At the r²SCAN level, Cu3S3Y (No. 148) shows a formation energy of -1.02 eV/atom.
At the r2SCAN+rVV10 level, Cs2Cu2S2Se2Sn (No. 15) shows a formation energy of -0.81 eV/atom.
At the HSE06 level, KHC2O (No. 2) shows a calculated least direct gap of 0.51 eV.
According to PBEsol, fluorite-type NiSi2 has a formation energy of -0.45 eV/atom. Experiment gives it a formation enthalpy of -20.7 kcal/mol (CaF2 type).